Computed values

With rVV10, we obtain for hexagonal SnMoS2Se2 [P-6m2] (remark: doubtful: it relaxed to a cell whose proportions differ from the given one's by over 8%) a volume of 22.2 Å³/atom.
Calculations on orthorhombic Ni2Nb [Cmcm] with AM05 yield a density of states N(E) averaged over approximately EF ± 0.4 eV of 0.681 states/eV per atom.
Calculations on monoclinic Zr3GeO8 [C2/m] with PET-MAD-S 1.6 (machine-learned potential) (remark: without LO-TO splitting) yield an ω_max(Γ) of 794 cm-1.
Calculations on orthorhombic Ru2MoTi [Cmcm] with DFT-PBEsol (remark: without LO-TO splitting) yield an ω_max(Γ) of 289 cm-1.
With PET-OMat-S (machine-learned potential), we obtain for tetragonal Sn3PtBa [I4mm] (remark: without LO-TO splitting) an ω_max(Γ) of 161 cm-1.
With PET-OMat-S (machine-learned potential), we obtain for CdHg3Se4 [I-42m] a volume of 30.6 Å³/atom.
Calculations on AuCuIn4 [P4/mmm] (+1% biaxial strain in the (110) plane) with DFT (r2SCAN) yield a volume of 22.5 Å³/atom.
With DFT (r2SCAN), we obtain for rhombohedral V2TiC2 [R-3m] a bulk resistivity × MFP, c direction of 21.27 10⁻¹⁶ Ω m².